DFT results

We ran r²SCAN+rVV10 on Ba₇B₄Se₁₃ (C2/c, No. 15) and found that its ∂E_g/∂p is -63.9 meV/GPa, its calculated derivative of the band gap with respect to ln V is 2.11 eV, its calculated hydrostatic deformation potential of the lowest direct gap (dE/d ln V) is 1.94 eV and its bulk modulus is 33.1 GPa.
When Ag₂HgGeS₄ (Pc, No. 7) is calculated with DFT (r2SCAN), the ∂E_g/∂p is 29.4 meV/GPa, the calculated derivative of the band gap with respect to ln V is -1.67 eV, the calculated hydrostatic deformation potential of the lowest direct gap (dE/d ln V) is -1.67 eV and the bulk modulus is 56.5 GPa.
We ran r²SCAN+U on NiPdV₂O₈ (P3̄m1, No. 164) and found that its ∂E_g/∂p is 5.9 meV/GPa, its calculated derivative of the band gap with respect to ln V is -0.69 eV, its calculated hydrostatic deformation potential of the lowest direct gap (dE/d ln V) is -0.89 eV, its d ln M/d ln V is -0.10 and its bulk modulus is 116 GPa.
When Sr₅Cu₂O₈ (I4/mmm, No. 139) is calculated with DFT (r2SCAN), the ∂E_g/∂p is 12.0 meV/GPa, the calculated derivative of the band gap with respect to ln V is -1.27 eV, the calculated hydrostatic deformation potential of the lowest direct gap (dE/d ln V) is -1.27 eV and the bulk modulus is 106 GPa.
We ran r²SCAN+rVV10 on Sr4SiAs4 (P-43n) and found that its ∂E_g/∂p is -22.4 meV/GPa, its calculated derivative of the band gap with respect to ln V is 1.09 eV, its calculated hydrostatic deformation potential of the lowest direct gap (dE/d ln V) is 1.09 eV and its bulk modulus is 48.9 GPa.
We ran r²SCAN+U on MgCrF6 (R-3) and found that its ∂E_g/∂p is 0.8 meV/GPa, its calculated derivative of the band gap with respect to ln V is -0.02 eV, its calculated hydrostatic deformation potential of the lowest direct gap (dE/d ln V) is 0.43 eV, its d ln M/d ln V is 0.00 and its bulk modulus is 24.1 GPa.
We ran r²SCAN+rVV10 on C12H12BrP (C2/m) and found that its ∂E_g/∂p is 3.2 meV/GPa, its calculated derivative of the band gap with respect to ln V is -0.03 eV, its calculated hydrostatic deformation potential of the lowest direct gap (dE/d ln V) is -0.03 eV and its bulk modulus is 11.0 GPa.
When YAlF₆ (Fm3̄m, No. 225) is calculated with DFT (r2SCAN), the ∂E_g/∂p is 33.7 meV/GPa, the calculated derivative of the band gap with respect to ln V is -3.38 eV, the calculated hydrostatic deformation potential of the lowest direct gap (dE/d ln V) is -3.38 eV and the bulk modulus is 100 GPa.
When Fe2VS3 (P21/m) is calculated with r²SCAN+rVV10, the ∂E_g/∂p is -36.8 meV/GPa, the calculated derivative of the band gap with respect to ln V is 1.03 eV, the calculated hydrostatic deformation potential of the lowest direct gap (dE/d ln V) is 1.03 eV, the d ln M/d ln V is 0.27 and the bulk modulus is 28.0 GPa.
When NaTiP2O7 (P21/c) is calculated with r²SCAN+U, the ∂E_g/∂p is -4.3 meV/GPa, the calculated derivative of the band gap with respect to ln V is 0.30 eV, the calculated hydrostatic deformation potential of the lowest direct gap (dE/d ln V) is 0.15 eV, the d ln M/d ln V is 0.06 and the bulk modulus is 68.9 GPa.
When CuAuIn₂S₄ (Fmm2, No. 42) is calculated with DFT (r2SCAN), the ∂E_g/∂p is 52.2 meV/GPa, the calculated derivative of the band gap with respect to ln V is -2.73 eV, the calculated hydrostatic deformation potential of the lowest direct gap (dE/d ln V) is -2.73 eV and the bulk modulus is 52.3 GPa.
When Lu2MgSe4 (Fd-3m) is calculated with r²SCAN+rVV10, the ∂E_g/∂p is -30.7 meV/GPa, the calculated derivative of the band gap with respect to ln V is 1.88 eV, the calculated hydrostatic deformation potential of the lowest direct gap (dE/d ln V) is 1.88 eV and the bulk modulus is 61.3 GPa.